Simulation summary

Calculations on amorphous zinc germanium tungsten oxide (Ge/(Zn+Ge+W) = 0.3, W/(Zn+Ge+W) = 0.14) with r2SCAN+rVV10 (remark: a learned potential made the glass) yield an electronic dielectric constant of 3.64 and a static dielectric constant of 11.1. Calculations on amorphous silicon boron oxide (B/(Si+B) = 0.39) with r2SCAN+rVV10 (remark: a learned potential made the glass) yield an electronic dielectric constant of 2.15 and a static dielectric constant of 3.71. Calculations on amorphous titanium yttrium zirconium oxide (Y/(Ti+Y+Zr) = 0.35, Zr/(Ti+Y+Zr) = 0.26) with r2SCAN+rVV10 (remark: a learned potential made the glass) yield an electronic dielectric constant of 4.63 and a static dielectric constant of 23.3. With r2SCAN+rVV10, we obtain for amorphous Se-Ge-In-P (21 at.% Ge, 20 at.% In and 12 at.% P, balance Se) (remark: a learned potential made the glass) an electronic dielectric constant of 10.5 and a static dielectric constant of 22.7. With r2SCAN+rVV10, we obtain for amorphous aluminum phosphorus oxide (Al0.78P0.22O1.72) (remark: a learned potential made the glass) an electronic dielectric constant of 2.59 and a static dielectric constant of 6.60. With r2SCAN+rVV10, we obtain for amorphous B0.554N0.446:H (8 at.% H, mass density 2.849 g cm⁻³) (remark: a learned potential made the glass) an electronic dielectric constant of 5.48 and a static dielectric constant of 9.14. Calculations on amorphous indium magnesium oxide (In0.9Mg0.1O1.45) with r2SCAN+rVV10 (remark: a learned potential made the glass) yield an electronic dielectric constant of 4.37 and a static dielectric constant of 15.8. With r2SCAN+rVV10, we obtain for amorphous boron sodium phosphorus oxide (Na/(B+Na+P) = 0.17, P/(B+Na+P) = 0.15) (remark: a learned potential made the glass) an electronic dielectric constant of 2.25 and a static dielectric constant of 5.00. Calculations on amorphous hafnium silicon lanthanum oxide (Si/(Hf+Si+La) = 0.24, La/(Hf+Si+La) = 0.18) with r2SCAN+rVV10 (remark: a learned potential made the glass) yield an electronic dielectric constant of 3.78 and a static dielectric constant of 16.8. Calculations on amorphous tantalum gallium bismuth oxide (Ga/(Ta+Ga+Bi) = 0.26, Bi/(Ta+Ga+Bi) = 0.05) with r2SCAN+rVV10 (remark: a learned potential made the glass) yield an electronic dielectric constant of 4.10 and a static dielectric constant of 17.5. With r2SCAN+rVV10, we obtain for amorphous Al-La-O (cation ratio Al:La = 66:34) (remark: a learned potential made the glass) an electronic dielectric constant of 3.39 and a static dielectric constant of 15.9. With r2SCAN+rVV10, we obtain for amorphous gallium tin zinc oxide (Sn/(Ga+Sn+Zn) = 0.44, Zn/(Ga+Sn+Zn) = 0.1) (remark: a learned potential made the glass) an electronic dielectric constant of 4.05 and a static dielectric constant of 14.1. Calculations on amorphous HfMgON (31.5 at.% Hf, 6 at.% Mg, 49.4 at.% O and 13.1 at.% N) with r2SCAN+rVV10 (remark: a learned potential made the glass) yield an electronic dielectric constant of 4.77 and a static dielectric constant of 19.8. Calculations on amorphous HfAl2O5 with r2SCAN+rVV10 (remark: a learned potential made the glass) yield an electronic dielectric constant of 3.38 and a static dielectric constant of 12.4. With r2SCAN+rVV10, we obtain for amorphous Te-Si (35 at.% Si, balance Te) (remark: a learned potential made the glass) an electronic dielectric constant of 8.82 and a static dielectric constant of 12.1. With r2SCAN+rVV10, we obtain for amorphous silicon lanthanum barium potassium oxide (La/(Si+La+Ba+K) = 0.11, Ba/(Si+La+Ba+K) = 0.08, K/(Si+La+Ba+K) = 0.06) (remark: a learned potential made the glass) an electronic dielectric constant of 2.52 and a static dielectric constant of 7.72.